compound & space group & case & functional & remark & result \\
\hline
the aqueous cleavage of the Ge-H bond of Ge(GeH3)(OH)2-H (a cluster model of germanium) by HF & - & 3 further explicit waters, etchant at 1 mol/L, associative path & ωB97M-V/SMD//B3LYP-D4 & this method missed its lab check & ΔE_elec of the reactant complex vs. separated reactants -36.0 kJ/mol; relative electronic energy of TS1 (Ge–F formation and 2 H transfers, separated reactants taken as zero) 5.1 kJ/mol; relative electronic energy of the adduct intermediate (separated reactants set to zero) -6.0 kJ/mol; electronic energy of TS2 (Ge–H bond cleavage and H transfer) relative to separated reactants 66.6 kJ/mol; E_el(product complex) − E_el(separated reactants) -49.8 kJ/mol \\
Ce:Hf0.5Zr0.5O2 in the antipolar Pbca phase, 6.25 cation% Ce & - & clamped to the polar phase's (001) plane at -2% biaxial strain, in its own lowest orientation, one quasi-random Hf15Zr15Ce2O64 cell & r2SCAN+rVV10 & - & volume per cation 33.76 Å³; mean of the two in-plane normal stresses (positive in tension) 0.1 GPa \\
amorphous In-Ga-Zn-O (In:Ga:Zn = 1:1:4) & - & In atom (with a share of the trapped electrons; neighbours O at 2.06, 2.21, 2.29 and 2.31 Å; nearest metal Zn at 2.61 Å; 2.68 Å from the defect) at interstitial H (charge -1; as a hydroxyl; nearest metals Zn at 2.4 Å, Zn at 2.6 Å, Zn at 2.6 Å, Ga at 2.7 Å and In at 2.7 Å) & r2SCAN & not checked against measurements; a learned potential made the glass; the structure isn't a minimum in HSE06; it may ionize in a larger cell; metals trap two of the electrons, and in HSE06 such forms are almost never as stable as charge +1; without the cell's charged background, about 0.2 eV higher per unit of positive charge; with the core hole its sign may differ & In 1s XPS binding energy shift (initial-state approximation) referenced to the mean of all In sites in the defect-free film 0.08 eV; initial-state In 1s core-level binding energy shift relative to the same atom in the defect-free structure 0.01 eV \\
amorphous In-Ga-Zn-O (In:Ga:Zn = 4:2:3) & - & Ga atom (neighbours O at 1.82, 1.84, 1.86 and 1.89 Å; nearest metal Ga at 2.94 Å), defect-free, quenched sample 6 & LAK ΔSCF on r2SCAN geometries & not checked against measurements; a learned potential made the glass & Ga 2p XPS binding energy shift vs. the mean over Ga atoms in the defect-free film 0.12 eV \\
W_3 on the α-cristobalite SiO2(101) surface, surface F concentration 4.9 nm⁻² & - & unreacted with the surface & PBEsol & the same calculation in r2SCAN+rVV10 missed its lab check; a much lower form may have been missed; rests on an intact structure that is metastable against reacting with the surface; the flat form isn't level & energy of the heaped or upright form less the flat-lying form 1.02 eV \\
pair of bare Mo(110) and, as its reference, amorphous TiO2 with 4.1 OH/nm² & - & initial uptake of MoO2Cl2 after the inhibitor (dimethylamino)trimethylsilane (100 Pa; a full layer wherever it stays), precursor at 10 Pa & transition-state theory on r2SCAN+rVV10 (no better than guessing on published processes) & this method missed its lab check on sticking probabilities; first steps on ideal surfaces, not a film's selectivity; one patch of a glass that a learned potential made; the limits are for a further step that takes 1 s or no time; this approach missed its lab check on selectivity; uptake on Mo(110) may be too high; uptake on TiO2 may be too low & lower bound on log10 of the ratio of uptake rates, Mo(110) to TiO2, at 400 °C 11.1; lower bound on log10 of the ratio of uptake rates, Mo(110) to TiO2, at 550 °C 9.9; upper limit of log10 of the uptake rate on Mo(110) over that on TiO2 at 400 °C 13.8; upper limit of log10 of the uptake rate on Mo(110) over that on TiO2 at 550 °C 14.5 \\
LaAg3Al2 & P6/mmm & r2SCAN structure & HSE06 + Boltzmann transport with a constant mean free path & the same calculation in r2SCAN missed its lab check & initial slope dρ_H/dB of the ordinary Hall resistivity for B ∥ a at 295 K (negative if electron-like) 1.45 ×10⁻¹⁰ m³/C; R_H (ordinary, B → 0, B ∥ c, T = 295 K, negative if electron-like) 3.48 ×10⁻¹⁰ m³/C; ordinary R_H at 295 K (low-field limit, directional average, negative if electron-like) 2.13 ×10⁻¹⁰ m³/C \\
an extra Ba atom in fluorosilicate glass (SiOF) with 7% F & - & charge +1, Fermi level at mid-gap, mean over cells' lowest sites & HSE06 on r2SCAN geometries & not checked against measurements; the glass is a bond-switching model & incorporation energy relative to an isolated Ba atom -3.03 eV \\
the gas-phase dissociative ionization e⁻ + SnHEt2 → SnEt2 + H⁺ + 2 e⁻ & - & - & ωB97M-V//ωB97X-D3(BJ) & not checked against measurements & thermochemical threshold at 0 K 15.45 eV \\
gas-phase ion-pair formation e⁻ + ScMe → Sc⁺ + CH3⁻ + e⁻ & - & - & r2SCAN-D4//ωB97X-D3(BJ) & not checked against measurements; an electronic state is unsure & thermochemical threshold at 0 K 8.71 eV \\
gas-phase silylation WH2Cp2 + SiH2Cl2 → WH(SiHCl2)Cp2 + H2 & - & - & ωB97X-D3(BJ) & - & reaction entropy ΔS_r (298 K, 1 bar) -47.4 J/(mol K); zero-point energy correction to the reaction enthalpy -12.0 kJ/mol \\
CH2C* dissociation to CHC* + H* at the (111) surface of molybdenum & - & - & r2SCAN+rVV10//rev-vdW-DF2 & not checked against measurements & Δ_rE for separately adsorbed species -0.82 eV \\
clean RuAl(110) surface after uptake of 1.0 O atoms/nm² & - & reaction H2O(g) → O(surface) + H2(g), 1.00 nm² cell & RPBE//r2SCAN+rVV10 & r2SCAN+rVV10 missed its lab check; r2SCAN+rVV10's magnetism here may be an artefact & cumulative average reaction energy up to this coverage, starting from zero -0.23 eV \\
CHCHCCHCHO adsorbed on Cu(111) & - & - & rev-vdW-DF2 & this method missed its lab check & formation energy taking CH4(g), H2O(g) and H2(g) as reference states 7.30 eV \\
cubic GaSb & F-43m & Sn substituting for Ga at the (111) coherent twin boundary, a rotation twin, charge +1 & r2SCAN & - & Bader charge on Sn at the site closest to the fault plane 0.36 e; nearest-neighbour distance of Sn at the site closest to the fault plane 2.815 Å; Bader charge of Sn far from the fault 0.37 e; shortest interatomic distance to Sn at a site far from the fault 2.812 Å \\
Ti interstitial inside the layer of free-standing monolayer 1T-PtSe2 & - & - & r2SCAN+rVV10 & not checked against measurements & neutral formation energy referenced to hcp Ti -0.83 eV \\